DFT results

TASK run on interstitial C near the SiO2/4H-SiC interfaces on both polar faces, 3.3 Å into the amorphous SiO2 from interface 1, the Si face, (0001), of 4H-SiC against SiO2, bonded to 1 O + 1 Si at charge +2, bonded to 1 O + 2 Si at charge -2 (remark: one site in one model; one charge is only metastable; includes a wider rearrangement of the stack; the same calculation in HSE06 missed its lab check) finished: transition level above valence band of 4H-SiC (+2/+1) = -0.31 eV, transition level above valence band of 4H-SiC (-1/-2) = 3.82 eV